Compound & Symmetry & System & Method & Remark & Result \\
\hline
adsorbed Cl2 on CH3-terminated amorphous SiO2, with 4.1 CH3 per nm² bonded to surface Si & - & coverage 0.69 per nm², intact & ωB97M-V//r2SCAN+rVV10 & not checked against measurements; one small patch, and a learned potential made the glass; at best metastable, as a reacted form is lower in r2SCAN+rVV10 & adsorption energy, defined as E(adsorbate/surface) − E(surface) − E(free adsorbate) -0.36 eV \\
free-standing (100) film of 5 cation layers cut from body-centred tetragonal (P42/mnm) AlN & - & indexed on a 5.3 × 5.3 × 3.1 Å cell, bare & PBEsol on r2SCAN+rVV10 geometries & not checked against measurements & surface energy σ (mean of both faces) 1.7 J/m^2; relative energy (bulk P63mc wurtzite taken as zero) 422.2 meV per cation; energy of the crystal that it was cut from relative to the bulk wurtzite (P63mc) phase 76.8 meV per cation; absolute vacuum-level difference between the two surfaces 0.00 eV \\
amorphous indium gallium zinc oxide with an atomic ratio of In:Ga:Zn = 3:1:1 & - & O atom (bonded to 2 In, 1 Ga and 1 Zn; to 2 In and 1 Ga without the defect; 2.77 Å from the defect) at interstitial H (charge +1; as a hydroxyl; nearest metals Zn at 2.5 Å, In at 2.7 Å, Zn at 2.7 Å, In at 2.8 Å and Zn at 2.8 Å) & HSE06 on r2SCAN geometries & such values missed their lab check; a learned potential made the glass & ¹⁷O quadrupolar coupling constant C_Q 3.01 MHz \\
HF on GaN(10-10) with full OH coverage of the top Ga atoms and full H coverage of the top N atoms (one per atom) & - & coverage 1.01 per nm², intact & r2SCAN+rVV10 & - & energy cost of deforming the surface to its adsorbed geometry 0.32 eV; energy cost of distorting the adsorbate from its free geometry to its adsorbed geometry 0.36 eV; interaction energy (E_int) of the distorted fragments, adsorbate and surface -1.54 eV; ΔE_c,nl on adsorption (nonlocal dispersion term) -0.09 eV; ΔZPE_ads 0.05 eV; maximum adsorbate vibrational wavenumber (harmonic approximation) 1894 1/cm \\
germanium–silver neutral-atom pair in isolation & - & lowest electronic state found, positive if the Ag end is positive & scalar-relativistic r2SCAN & - & dipole moment μ at an interatomic distance of 0.3 Å -1.81 D; dipole moment μ at an interatomic distance of 0.35 Å -0.52 D; dipole moment μ at an interatomic distance of 0.4 Å -1.06 D; dipole moment μ at an interatomic distance of 0.45 Å -0.24 D; dipole moment μ at an interatomic distance of 0.5 Å -1.48 D; dipole moment μ at an interatomic distance of 0.6 Å -1.86 D \\
reaction Al(Me-amd)(CH3)* → Al(CH3)* + Me-amd* on Al-terminated θ-CuAl2(001) & - & Me-amd: N,N'-dimethylacetamidinate & harmonic transition-state theory on RPBE//rev-vdW-DF2 & - & log10 k_f(200 °C) in s⁻¹ 10.6; log10 k_f(300 °C) in s⁻¹ 11.2; log10 k_f(400 °C) in s⁻¹ 11.6; log10 k_b (s⁻¹ per site, unit coverages) at 300 °C 7.5 \\
S-for-Si substitution at the (103)[010] symmetric tilt grain boundary in MoSi2 with the C11b structure & - & one solute atom per 0.99 nm² & r²SCAN & not checked against measurements & E_seg,min (from a substitutional site in bulk MoSi2, negative if bound) -0.42 eV \\
rutile-type TiO2 with 2 substitutional La on the Ti sublattice and 2 interstitial H per 8-formula-unit cell & - & lowest arrangement found, stress-free, space group P-1, the ideal rutile cell's axes a ≤ b, single domain at 0 K and fixed strain & r2SCAN+rVV10 with PBEsol's Born charges and ε∞ & this method missed its lab check; the rutile cell is probably only metastable; the rutile cell is partly reconstructed; functionals disagree over twofold along one direction; functionals disagree on whether it's polar; undoped rutile TiO2 comes out much too soft & average static dielectric constant 71.2; zero-frequency relative permittivity along a 39.0; static κ along the b axis 48.6; static dielectric constant along c 126 \\
alpha-Al2O3 & R-3c, No. 167 & vacancy-mediated Si diffusion on the Al sublattice, path: the lowest for long-range travel within one plane, charge -2 & PBEsol & not checked against measurements & diffusion barrier 2.28 eV; activation volume for migration (positive when the barrier increases with pressure) 4.4 Å^3; biaxial strain sensitivity of the activation energy for migration, (001) plane, tension positive -58 meV/%; minimum strain derivative of the migration barrier over orientations, uniaxial stress along [100] (tensile strain positive) -87 meV/%; maximum strain derivative of the migration barrier over orientations, uniaxial stress along [100] (tensile strain positive) 42 meV/% \\
parallel-stacked bilayer BN (Ab Bc registry) & - & under a vertical pressure of 0.5 GPa, sites lettered from the bottom, anions in capitals & HSE06 on r2SCAN+rVV10 geometries & not checked against measurements & site-averaged interlayer electrostatic potential difference φ_upper − φ_lower 120.2 mV \\
non-crystalline InGaZnO4 & - & O atom (bonded to 2 In and 2 Zn at 1.95 to 2.28 Å), defect-free, quenched sample 2 & r2SCAN with semicore states & such values missed their lab check; a learned potential made the glass & ¹⁷O quadrupolar coupling constant C_Q -2.76 MHz \\
Cl-terminated Si0.5Ge0.5(100)-(2×1) (one Cl per dimer atom) & - & band of the Si-Cl stretch of Cl bonded to Si (mixed with the motion of the slab's own bonds; 4 modes per cell), 1.2 nm² cell & rev-vdW-DF2 & one random arrangement of the alloy & mean bond length ⟨r⟩ of the stretching bonds 2.061 Å \\
single Cr atom on freestanding 1T-ZrS2 monolayer with two S vacancies at nearest sites on opposite faces & - & - & r2SCAN+rVV10 & this method missed its lab check; the empty opening is metastable & −ΔE_ads at the most stable site, relative to the free atom 2.75 eV; energy of the transition state for crossing the sheet, with the free atom as zero -1.27 eV; E_f at the lowest-energy site (μ_Cr = bulk Cr) 1.00 eV; transition-state energy of through-layer migration, bulk chromium as reference 2.48 eV; energy change from an adatom on the pristine sheet to the most stable site 0.02 eV; energy at the through-sheet saddle point with respect to an adatom on the defect-free sheet 1.50 eV \\
calcium and titanium co-doped GaN, hexagonal BN-like polymorph with planarity enforced, 8.33% and 8.33% of cation sites respectively & - & stress-free, one quasi-random Ga40Ca4Ti4N48 cell & HSE06 on r2SCAN+rVV10 geometries & this method missed its lab check & calculated band-gap energy (counting any defect levels) 2.6 eV \\
diamond-cubic Ge & Fd-3m, No. 227 & Cu_{Ge}, net spin 1 μB at charge 0 and 2 μB at charge -1 & HSE06 & the spin is unsure; such values missed their lab check & structural relaxation energy of the q = 0 state from the atomic positions of the q = -1 state 0.04 eV; Huang-Rhys parameter for charge state 0, from the relaxed geometry of charge state -1 4.8; energy of the effective phonon mode at charge 0, 1D configuration coordinate for the 0/-1 transition 8 meV; structural relaxation energy of the q = -1 state from the atomic positions of the q = 0 state 0.05 eV; Huang-Rhys parameter for charge state -1, from the relaxed geometry of charge state 0 8.5; energy of the effective phonon mode at charge -1, 1D configuration coordinate for the 0/-1 transition 5 meV \\
bare W(110) surface & - & butyl(dimethylamino)dimethylsilane adsorbed, 1.13 nm² cell & RPBE//r2SCAN+rVV10 & not checked against measurements; crowded by its periodic images & molecular ΔE_ads (negative for binding) 0.74 eV \\
aqueous equilibrium [HfCl(H2O)7]³⁺ + Cl⁻ ⇌ [HfCl2(H2O)5]²⁺ + 2 H2O & - & - & ωB97M-V/SMD//B3LYP-D4 with 12 explicit outer waters plus a DLPNO-CCSD(T) correction found without them & the same calculation in ωB97M-V/SMD missed its lab check; the method's mean absolute error on like measurements is 2.3 log units & log stability constant (log₁₀ K) at 25 °C 3.5 \\
dissociation of adsorbed SiH4 into adsorbed SiH3 and H on Ru(10-11) & - & - & harmonic transition-state theory on r2SCAN+rVV10//rev-vdW-DF2 & the same calculation in rev-vdW-DF2 missed its lab check on barriers; a stray imaginary mode, so a lower structure may lie near; it probably has a faster way to split; no saddle was found on the path; further bonds break past the saddle & log10 k_b (s⁻¹ per site, unit coverages) at 300 °C 4.0; log10 of the reaction probability per gas-surface collision at 300 °C 0.0 \\
the gas-phase ion-pair formation e⁻ + VO(OMe) → VO⁺ + OCH3⁻ + e⁻ & - & - & ωB97M-V//ωB97X-D3(BJ) & not checked against measurements & thermochemical threshold at 0 K 9.75 eV \\
CO* -> C* + O* on Al-terminated RuAl(100) & - & - & optB88-vdW//rev-vdW-DF2 & the same calculation in rev-vdW-DF2 missed its lab check & E_a from the adsorbed reactant 0.61 eV; transition-state energy relative to the gas-phase reactant -0.26 eV \\
the reaction CH3N* → CH3* + N* on Co(0001) & - & - & rev-vdW-DF2 & - & carbon-nitrogen distance in the activated complex (bond being broken) 1.96 Å; magnitude of the imaginary frequency at the transition state in the rigid-slab approximation 518 1/cm; net adsorbate charge at the transition state from Bader analysis -0.77 e; ZPE correction to E_a,fwd -0.10 eV \\
bare Cu(111) & - & full inhibitor layer of chlorotrimethylsilane (bound by SiMe3Cl → SiC3H9* + Cl*), 1.48 nm² cell, 2.0 molecules per nm² & r2SCAN+rVV10 & this layer may not form & mean Si–Cu bond distance between adsorbate and surface 2.59 Å; average Bader charge on each molecule's largest adsorbed fragment 0.05 e; Δμ per cell vs. the uninhibited surface (positive for positive end outward) 0.56 e Å \\
reaction [Rh(H2O)6]³⁺ + Cl⁻ ⇌ [RhCl(H2O)5]²⁺ + H2O in aqueous solution & - & - & r2SCAN-D4/SMD//B3LYP-D4 with 12 explicit outer waters & the same calculation in ωB97M-V/SMD missed its lab check; the method's mean absolute error on like measurements is 1.9 log units & log stability constant (log₁₀ K) at 25 °C 3.2 \\
the gas-phase dissociative electron attachment e⁻ + TiCp2Me → TiCpMe + Cp⁻ & - & - & PBE0-D3(BJ)//ωB97X-D3(BJ) & not checked against measurements & thermochemical threshold at 0 K 2.15 eV \\